Computed values

Y4Rh4PbSi3 (I4mm); PET-MAD-S 1.6 (machine-learned potential); formation energy from the elements -0.9 eV atom⁻¹
tetragonal TaGe (I41md, tetragonal), lattice fixed to that of TaP; HISS; lowest q = 0 optical phonon frequency ν_opt (minus sign if imaginary) 104.8 1/cm
tetragonal In8Bi2NiCu (I4/mmm, tetragonal); DFT-r2SCAN; volume per atom 26 Å³/atom
tetragonal ZrHfO4 (I-4m2, tetragonal), (001) plane strained biaxially by +1.5%; GLLB-SC; theoretical E_gap 7.1 eV